First-principles data

DFT-r2SCAN run on Pd₂Al₃ (P-3m1, #164), D5₁₃, shear plane (0001), shear direction [-12-10], other five stress components held at zero (remark: the indices depend on the axes' setting, which may be turned 180° about c from the usual one) finished: volume change (at 1.4% shear strain) = 0.0 %, volume change (at 3.5% shear strain) = 0.0 %, volume change (at 7% shear strain) = 0.2 %, volume change (at 10.5% shear strain) = 0.3 %, volume change (at 14% shear strain) = 0.6 %, volume change (at 17.5% shear strain) = 0.7 %
DFT-r2SCAN run on zinc-blende InP (F-43m), Cd on In's site next to P on In's site, charge -1, C1 symmetry, local vibrational mode: the 8th highest of 10, mostly of atoms other than the defect's P, in a phonon gap (remark: its lab check passed, but had no case like this) finished: harmonic wavenumber = 262 cm-1
DFT-HSE06 run on MgO (magnesium oxide) (Fm-3m, #225), Mn at the Mg position (MnMg), charge +1, spin 2, about D4h symmetry, nucleus: Mg with 6 O at 2.07 to 2.12 Å, 2.99 Å from the atom with the most spin, mean of 4 alike finished: quadrupole coupling eQVzz/h of ²⁵Mg = 1.17 MHz, field-gradient asymmetry η = 0.60, net spin on the atom (in its Voronoi cell) = 0.001 electrons, net s spin on the atom (in its PAW sphere) = 0.001 electrons
r2SCAN+rVV10//rev-vdW-DF2 run on C₂H₂(ad) → CHC(ad) + H(ad) on Al/Ir-terminated IrAl(110) precovered with 15.6 × 10¹⁴ Al atoms/cm², surface cell area 1.02 nm² (remark: the same calculation in rev-vdW-DF2 missed its lab check on clean surfaces' barriers) finished: activation barrier from the adsorbed reactant = 1.81 eV, reverse activation barrier from the separately adsorbed products = 0.93 eV, energy of the transition state relative to the gas-phase reactant = -0.68 eV, energy of the transition state less that on the clean surface, both relative to the gas = 0.70 eV
LAK with a full core hole on r2SCAN geometries run on a-In-Zn-O (cation ratio In:Zn = 1:5), O atom (of those within 4 Å) whose 1s level changes most at an O vacancy (charge 0) (remark: such values missed their lab check; a learned potential made the glass; some sites may ionize in a larger cell; some sites include a lasting rearrangement of the glass) finished: shift of the centroid of the O K-edge absorption (relative to the same atom without the defect, mean over 24 sites) = -0.05 eV, shift of the centroid of the O K-edge absorption (relative to the same atom without the defect, lowest of 24 sites) = -0.54 eV, shift of the centroid of the O K-edge absorption (relative to the same atom without the defect, highest of 24 sites) = 0.34 eV, scatter (1σ) of the shift of the centroid of the O K-edge absorption (over 24 sites) = 0.22 eV, shift of the centroid of the O K-edge absorption (relative to the same atom without the defect, mean over the 9 sites where it's bonded to 1 In and 3 Zn) = -0.05 eV, shift of the centroid of the O K-edge absorption (relative to the same atom without the defect, mean over the 8 sites where it's bonded to 4 Zn) = -0.04 eV
ωB97M-V//ωB97X-D3(BJ) run on THF-loss channel leading to WOCl₄⁻ in gas-phase DEA to WOCl₄·THF, thf: tetrahydrofuran (remark: not checked against measurements) finished: thermochemical threshold energy at 0 K = -2.92 eV
r2SCAN molecular dynamics run on pristine (110) facet of In₀.₅Ga₀.₅As, recoil ejection of In from the surface, single trajectory, 9.646 eV given to the In 0.71 Å lower than the top atom of the slab (3 In-As bonds to the surface), directed 50° off the outward normal along a random unobstructed azimuth, 1.46 nm² lateral cell, 0 K (remark: may be off, as the trajectory didn't conserve energy well) finished: force pulling the In back (at 164.8 fs) = 0.74 eV/Å, force pulling the In back (at 193.19 fs) = 1.12 eV/Å, force pulling the In back (at 228.95 fs) = 0.89 eV/Å, force pulling the In back (at 269.92 fs) = 0.29 eV/Å
r2SCAN+rVV10 run on Ru(0001), with a full layer of H in fcc hollows, C atom (in C12H33HfN4, which has no bond to the surface; bonded to 3 H and N; C-N 1.45 Å; one of 3 alike) of reacted Hf(NEtMe)4 (turned into C12H33HfN4 (with H from the slab, with no bond to the surface)), coverage 0.63 per nm² (remark: other products may be lower) finished: shortest bond length C-H = 1.09 Å, longest bond length C-H = 1.10 Å, height above the adsorbate-free surface's top heavy atom = 7.3 Å
rev-vdW-DF2 run on CoCl₂ adsorbed on Si-terminated CoSi₂(111) precovered with 5.4 Co per nm², surface cell area 1.12 nm² finished: shortest bond from adsorbate Co to surface Co = 2.46 Å, shortest bond from adsorbate Co to surface Si = 2.63 Å, shortest bond from adsorbate Cl to surface Co = 2.25 Å, Co-Cl bond length within the adsorbate = 2.28 Å
r2SCAN ΔSCF on r2SCAN+rVV10 geometries run on OH- and H-passivated Ge(100)-2×1 (one of each per dimer, OH lining one side of the row and H the other), N atom (in C6H18N3Zr; bonded to 2 C and Zr; one of 3 alike) of the adsorbed product of the step O-H* + Zr(NMe2)4 → O-Zr(NMe2)3* + HNMe2, θ = 0.78 nm⁻² (remark: not checked against measurements; the product may have lower forms) finished: core-level N 1s binding-energy shift (relative to N bonded to 2 C and Zr in gaseous Zr(NMe2)4) = -0.28 eV, initial-state part of the N 1s shift (relative to N bonded to 2 C and Zr in gaseous Zr(NMe2)4) = 0.67 eV, final-state (screening) part of the N 1s shift (relative to N bonded to 2 C and Zr in gaseous Zr(NMe2)4) = -0.95 eV
r2SCAN on r2SCAN+rVV10 geometries run on amorphous phase of TiSi₂O₆, one He atom, most stable location in one simulation box, center-to-nearest-atom distance in undisturbed glass: 2.76 Å, shortest contact: He···O 2.84 Å (remark: not checked against measurements; a learned potential made the glass; bonds of the glass change; counted from a lower form of the glass) finished: solution energy (from the free gas, negative if bound) = 0.01 eV
r2SCAN on r2SCAN+rVV10 geometries run on clean Cu(111), O atom (in C6H5CoO; bonded to C) of the adsorbed product of the step CoCp(CO)2 → Co(C5H5)(CO)* + CO*, θ = 1.14 nm⁻² (remark: not fully relaxed in its magnetic state; the product may have lower forms) finished: Bader charge of O (ground state) = -1.17 e, Bader charge of O (with the core hole, counting its charge) = -0.76 e, adsorbate's gain of Bader electrons with the core hole (which overstates the charge transfer) = 0.85
r2SCAN ΔSCF on r2SCAN+rVV10 geometries run on bare TiN(100), surface N atom (bonded to 5 Ti, and to Zr of the adsorbate; 0.1 Å above the adsorbate-free surface's top heavy atom) beside the adsorbed product of the step Zr(NEtMe)4 → Zr(NEtMe)3* + NEtMe*, coverage 0.86 per nm² (remark: its lab check passed, but had no case like this; the product may have lower forms) finished: core-level N 1s binding energy (from the Fermi level, calibrated to one measured line) = 397.47 eV, core-level N 1s binding-energy shift (relative to the substrate's own line) = 0.25 eV, initial-state part of the N 1s shift (relative to the substrate's own line) = 0.24 eV, final-state (screening) part of the N 1s shift (relative to the substrate's own line) = 0.01 eV
DFT-r2SCAN run on O vacancy with extra F near the As-terminated In₀.₅Ga₀.₅As(001)/Al₂O₃ interface, 5.2 Å into amorphous Al₂O₃ from interface 1, the upper As-terminated In₀.₅Ga₀.₅As(001) face against Al₂O₃ (remark: one site in one model; not checked against measurements) finished: binding energy (positive if bound) relative to a free F atom (charge +1 before and after) = 7.04 eV
optB88-vdW//rev-vdW-DF2 run on N₂H₄* → NH₂NH* + H* on Mo(321) precovered with 1.2 C₆H₆/nm², surface cell area 1.67 nm² (remark: the same calculation in rev-vdW-DF2 missed its lab check on clean surfaces' barriers; the clean surface's cell may differ in width) finished: energy of the transition state less that on the clean surface, both relative to the gas = 0.02 eV
DFT-HSE06 run on orthorhombic antimony selenide, Mg at the Sb position (MgSb), Wyckoff position 4c, 6-fold coordinated by Se, mean distance 2.95 Å, elemental reservoirs (remark: not checked against measurements) finished: formation energy with Fermi level in mid gap = -1.73 eV, most stable charge with Fermi level in mid gap = -1 e, formation energy with Fermi level at valence band top (charge +1) = -1.80 eV, formation energy with Fermi level at valence band top (charge -1) = -1.00 eV
rev-vdW-DF2 run on bare Al(111), ordered monolayer of the carboxylic acid C7H6O2 (R-COOH → RCOO* + ½ H2, R = phenyl), 4.15 molecules per nm², 2 per cell (remark: not checked against measurements; a thicker slab binds a little more weakly) finished: reaction energy per molecule (from the uncoated surface and the gas, negative if favourable) = -2.14 eV, reaction energy per area (from the uncoated surface and the gas, negative if favourable) = -8.9 eV/nm²
r2SCAN+rVV10 run on α-cristobalite SiO₂(101) surface with 4.9 single silanol groups per nm², band of the rock of CH3 bonded to N (mixed with the antisymmetric N-C stretch of CH3 bonded to N; the 3rd highest in wavenumber of 3 such; 2 modes per cell) at the reacting site after the step Hf-O-H* + Hf(NMe2)4 → Hf-O-Hf(NMe2)3* + HNMe2 (earlier: HfCl4 binds at O-H and loses Cl as HCl, then H2O replaces the grafted group's Cl with OH, releasing HCl (three times)), cell area 1.6 nm² (remark: the product may have lower forms) finished: share of the named motion in the band = 73 %
DFT-r2SCAN run on amorphous 2:1:2 indium-gallium-zinc oxide, Zn atom (bonded to 4 O; 3.53 Å from the defect) at an O vacancy holding one H (charge -1; as H on metal; the missing O was bonded to 2 In and 2 Zn; nearest metals In at 2.0 Å, Zn at 2.0 Å, In at 2.1 Å, Zn at 2.3 Å and Ga at 3.4 Å) (remark: such values missed their lab check; a learned potential made the glass; it may ionize in a larger cell; metals trap two of the electrons, and in HSE06 such forms are almost never as stable as charge +1) finished: quadrupole coupling C_Q of ⁶⁷Zn = -9.3 MHz, field-gradient asymmetry η = 0.46
r2SCAN-D4//ωB97X-D3(BJ) run on gas-phase dissociative electron attachment e⁻ + FeCpMe(CO)2 → FeCpMe(CO)⁻ + CO (remark: not checked against measurements; the double hybrid and the other functionals disagree) finished: thermochemical threshold energy at 0 K = 0.58 eV
HSE06 on r2SCAN+rVV10 geometries run on polar o-ZrO₂ with 12.5% of the cations replaced by Al and 3.12% of the O sites left vacant as compensation, (111) film with ε_xx = ε_yy = 0% in the film plane, one Zr₂₈Al₄O₆₂ SQS supercell, all polar units switched together via the tetragonal phase (remark: not checked against measurements; the polar phase is strongly distorted; the tetragonal structure is distorted; the reversed state isn't stable) finished: barrier to reach the tetragonal phase = 10.6 meV per formula unit
r2SCAN+rVV10 run on (001)-oriented polar orthorhombic HfO₂ (space group Pca2_1) between short-circuited (110)-oriented molybdenum electrodes, 8 cation planes thick, bcc Mo strained to fit the film, abrupt single-domain model, polarization counted from cubic fluorite, with 1/2 O added and 1/2 H added for each outermost cation at its top interface, polarized toward the top interface (remark: not checked against measurements) finished: out-of-plane polarization in the film's middle as a share of the bulk's = 97 %
DFT-r2SCAN run on diffusion of the interstitial B along the coincidence interface of tetragonal MoSi2(110) with Ti-terminated TiN(111), lattices matched 4:9 by surface cells, in-plane rotation 0.1°, TiN lattice strained to fit by 0.9% and 0.6% (remark: this method missed its lab check; an idealized interface) finished: migration barrier (along [-111]) = 2.53 eV, migration barrier (in the plane, perpendicular to [-111]) = 2.53 eV, migration barrier in the easiest direction minus the bulk's = 0.38 eV, migration barrier in the easiest direction minus the bulk's, plus the segregation energy = -1.15 eV
optB88-vdW//rev-vdW-DF2 run on SiH₃CH₃* → SiH₂CH₃* + H* on Mo₃Si(110), Si-terminated, 7.4 CH₃ nm⁻² precoverage, surface cell area 1.35 nm² (remark: the same calculation in rev-vdW-DF2 missed its lab check on clean surfaces' barriers; the layer has a lower arrangement that the search missed; the layer rearranges into a higher form than its reference, and a lower one may exist; any barrier to entering the layer is left out) finished: energy of the transition state relative to the gas-phase reactant = 0.11 eV